Computed values

- Lu3Si2 (space group No. 127): r2SCAN heat of formation -0.74 eV per atom
- Ni8La15SrO32 (space group No. 8): r2SCAN+U density 6.90 g/cm³, signed distance to the hull of all other phases (positive above) 7 meV/atom, density of states at the Fermi energy 0.03 per eV per atom
- ordered BeGe0.5Si0.5N2 (space group No. 26): evGW0 calculated electronic band gap 6.25 eV
- Be2PN3 (space group Cc): r2SCAN volume per atom 7.8 Å³ per atom
- GeAs2Se4 (space group No. 166): HSE06+D3 calculated electronic band gap 0.71 eV
- AlIn2Mg3P3Se2S (space group No. 26): r2SCAN+rVV10 heat of formation -0.97 eV per atom
- Tl12Sr4Li (space group No. 229): r2SCAN volume per atom 29.4 Å³ per atom
- Sn3Zn14Mg4PbTe2O32 (space group No. 5): HSE06 calculated electronic band gap Eg with SOC included 3.02 eV, density 6.07 g/cm³, signed distance to the hull of all other phases (positive above) 17 meV/atom
- Li2NaSb (space group No. 225): HSE06 calculated electronic band gap 1.23 eV
- Mo4NbAs4 (space group No. 87): r2SCAN total magnetic moment per atom 0.00 μB per atom
- Mg2Hf5O12 (space group P1): HSE06 calculated Eg^dir 6.15 eV, calculated electronic band gap Eg with SOC included 6.10 eV
- RuCoP2 (space group No. 31): r2SCAN heat of formation -0.56 eV per atom
- Sc9Co4Ga3 (space group P4/mmm), neutral Sc vacancy: r2SCAN change in total cell magnetization due to one vacancy 2.17 μ_B
- β-AlGaO3: r2SCAN EST (hole) 0.63 eV, ε_STH − ε_VBM 1.89 eV
- Sn7Co3 (space group No. 229): r2SCAN heat of formation 0.13 eV per atom
- W3TaB4 (space group No. 25): r2SCAN density 15.26 g/cm³, signed distance to the hull of all other phases (positive above) 11 meV/atom, cohesive energy Ec 7.58 eV per atom, density of states at the Fermi energy 0.31 per eV per atom